1. Si: silicon with 1 B added and 3 Si removed, structure f8b900: PBEsol energy from the start -1.61 eV
2. Ru: the Ru(0001) surface with 2 C and 2 O added, structure d13577: PBEsol energy from the start -0.46 eV
3. SiO2: α-quartz with 1 N and 2 Si added, and 1 O removed, in charge state −1, structure ecdb0e: PBEsol energy from the start -6.05 eV
4. MgO: MgO with 1 C, 2 O, 1 Ti and 1 H added, and 1 Mg removed, in charge state +1, structure 07606b: PBEsol energy from the start -10.36 eV